Calculated properties

## (101)-oriented Br4Cs2I2Tc surface in I4/mmm, No. 139, film 12.4 angstroms in thickness
rev-vdW-DF2 results
electron work function: 5.12 eV